DFT results

Ag3 Al2 Ga1 Se6 in C2 by SevenNet-0 (machine-learned potential) → Hill shear modulus 14.35 GPa, E_VRH 39.14 GPa, maximum phonon frequency at Γ (simulation cell) 335.4 cm⁻¹, mixing energy relative to AgAlSe2 and AgGaSe2 in the P-4m2 structure 1.513 meV/atom, Poisson's ratio (Hill) 0.364, speed of sound (longitudinal, polycrystalline) 3.662 km s⁻¹
In1 Lu1 O8 V2 in I-4m2 by AM05 → directionally averaged hole effective mass (harmonic mean) 4.924 m_0